DFT results

| Formula | Symmetry | Case | Method | Remark | Result |
|---|---|---|---|---|---|
| MoO2I* on Si-terminated t-MoSi2(112) | - | - | rev-vdW-DF2 | this method missed its lab check on binding energies; the surface itself rearranges | harmonic free energy of adsorption at 10 Pa (200 °C) -3.52 eV; harmonic free energy of adsorption at 10 Pa (300 °C) -3.21 eV; harmonic free energy of adsorption at 10 Pa (400 °C) -2.91 eV |
| BN | F-43m | magnesium replacing boron at the intrinsic stacking fault on the (111) plane, q = -1 | r2SCAN meta-GGA | - | Bader charge of Mg (on the site nearest the fault plane) 1.68 e; distance from Mg to its nearest atom (on the site nearest the fault plane) 1.831 Å; Bader charge of Mg (far from the fault) 1.67 e; distance from Mg to its nearest atom (far from the fault) 1.82 Å |